Calculated properties

[r2SCAN+rVV10] BiTeI [P-3m1]: volume = 38.4 Å³/atom